First-principles data

Calculations on Sr2Pd4In3Ge (P-4m2) with DFT-r2SCAN yield a D(EF) of 0.47 per eV per atom. With DFT-r2SCAN, we obtain for LiCu2VSe4 (P-42m) a ΔEf of -0.76 eV per atom. Calculations on ZrCu4 (I4/m) with DFT-r2SCAN yield an average Bader volume per Zr atom of 13.3 Å^3 and an average Bader volume per Cu atom of 13.7 Å^3. With DFT-r2SCAN, we obtain for Ag3F4 (I-42d) a ΔEf of -1.24 eV per atom. With DFT-r2SCAN, we obtain for Zn2In2O5 (P6_3/mmc) a shear modulus G of 46.8 GPa, a Young's modulus of 127 GPa, a Poisson's coefficient ν of 0.36, a theoretical density of 6.30 g/cm3, an incompressibility K of 153 GPa and a universal anisotropic index of 0.45. Calculations on KNaTiF6 (P312) with r²SCAN shifted to the HSE06 gap yield an ordinary-ray index of refraction at a wavelength of 589 nm of 1.44 and a nc(589 nm) of 1.43. With r²SCAN+rVV10, we obtain for BiCuSe2 (Pnma) a VBM-referenced center of mass of the occupied Se 4p partial DOS of -3.39 eV. With DFT-r2SCAN, we obtain for CuIn5 (P4/mmm) an interband ε2 at 3 eV of 4.5 and an interband ε2 at 5 eV of 1.6. Calculations on ZrTiCo2Ir2Zn2 (P-4m2) with DFT-r2SCAN yield a Zr 4d orbital occupancy per atom of 3.3, a centre of gravity of the occupied Zr 4d states with respect to the Fermi energy of -2.82 eV, a Ti 3d orbital occupancy per atom of 2.9, a centre of gravity of the occupied Ti 3d states with respect to the Fermi energy of -2.39 eV, a Co 3d orbital occupancy per atom of 7.9 and a centre of gravity of the occupied Co 3d states with respect to the Fermi energy of -1.82 eV. Calculations on La5Au2Si2 (Cmce) with DFT-r2SCAN yield a Si 3p orbital occupancy per atom of 2.9 and a centre of gravity of the occupied Si 3p states with respect to the Fermi energy of -1.98 eV. Calculations on Sr2Y2Ge2O (I4/mmm) with DFT-r2SCAN yield an O 2p orbital occupancy per atom of 5.0 and a centre of gravity of the occupied O 2p states with respect to the Fermi energy of -5.61 eV. With DFT-HSE06, we obtain for LiV2O4 (R-3m) a size of the largest magnetic moment inside any vanadium atomic sphere of 1.36 Bohr magnetons. With r²SCAN+U, we obtain for CuMn2Fe3(PO4)6 (P1) a pressure coefficient of the band gap dE_g/dP of 31.5 meV/GPa, a calculated volumetric deformation potential of the energy gap of -3.39 eV, a calculated hydrostatic deformation potential of the lowest direct gap (dE/d ln V) of -3.66 eV, a log-log slope of magnetic moment versus volume of 0.17 and an incompressibility K of 108 GPa. Calculations on Ba4AsPCl2 (P2/m) with r²SCAN+rVV10 yield an energy separation between the two highest valence bands of 0.01 eV. Calculations on Ag2Sn2Te3 (P21/c) with r²SCAN+rVV10 yield a centre of gravity of the occupied Te 5s states with respect to the Fermi energy of -11.84 eV, a Te 5p orbital occupancy per atom of 4.5 and a centre of gravity of the occupied Te 5p states with respect to the Fermi energy of -3.26 eV. Calculations on Tl4O3 (P2_1/m) with r²SCAN+rVV10 yield an energy separation between the two highest valence bands of 0.25 eV. With DFT-r2SCAN, we obtain for In10GaSn4 (I4/m) a N_5s(EF) of In in states/(eV·In atom) of 0.10, a N_5p(EF) of In in states/(eV·In atom) of 0.16, a N_4s(EF) of Ga in states/(eV·Ga atom) of 0.056, a N_4p(EF) of Ga in states/(eV·Ga atom) of 0.15, a N_5s(EF) of Sn in states/(eV·Sn atom) of 0.052 and a N_5p(EF) of Sn in states/(eV·Sn atom) of 0.17. With r²SCAN+rVV10, we obtain for K6OBr4 (R-3c) a volume per atom of 31.3 Å³ per atom. With DFT-r2SCAN, we obtain for Y2MnPt3Ge4 (P-4m2) an electric field gradient (EFG) Vzz at yttrium nuclei of 4.28 ×10²¹ V/m², an EFG asymmetry parameter η at the Y site of 0.25, an electric field gradient (EFG) Vzz at manganese nuclei of 1.43 ×10²¹ V/m², an EFG asymmetry parameter η at the Mn site of 0.92, a magnitude of e²qQ/h at the Mn site of 11.4 MHz and a highest Mn NQR frequency of 3.05 MHz. With r²SCAN+rVV10, we obtain for BaSr2MgO (P4/mmm) an unscreened free-electron (Drude) plasma energy of 2.72 eV, a minimum unscreened plasma energy over polarizations of 2.64 eV, a lowest volume plasmon energy Ep of 5.89 eV, a Q_LSP (−ε′/ε″) at 633 nm of 0.06, a solar absorptance αs (opaque) of 52 % and a daylight transmittance of a 10 nm film of 51 %. Calculations on YRhGa4 (Pmma) with DFT-r2SCAN yield a N_4d(EF) of Y in states/(eV·Y atom) of 0.64, a N_4d(EF) of Rh in states/(eV·Rh atom) of 0.30, a N_4s(EF) of Ga in states/(eV·Ga atom) of 0.060 and a N_4p(EF) of Ga in states/(eV·Ga atom) of 0.17. Calculations on hR6-calcium disilicide with DFT-r2SCAN yield an intraband plasma frequency of 2.64 eV, a Fermi velocity vF (rms) of 6.26 ×10⁵ m/s, a ρ0 × λ of 46.0 ×10⁻¹⁶ Ω m², a smallest intraband plasma frequency of 2.27 eV, a maximum plasma frequency of 2.80 eV and a ρ × λ (best axis) of 38.1 ×10⁻¹⁶ Ω m². Calculations on the 99Ru Mössbauer spectrum of Nb5VRu6 (Immm) with DFT-r2SCAN yield an average isomer shift relative to Ru metal of 0.05 mm/s. With r²SCAN shifted to the HSE06 gap, we obtain for barium azide (Ba(N3)2) (P2_1/m) a direct absorption onset at α = 1 μm⁻¹ of 5.41 eV, a calculated blueshift of the absorption onset from the bandgap of 0.32 eV, a direct absorption onset at α = 10 μm⁻¹ of 5.60 eV, an absorption coefficient at 589 nm from direct transitions of 0.00 per μm and a photovoltaic efficiency limit of a 0.5 μm film from direct optical transitions of 0.0 %.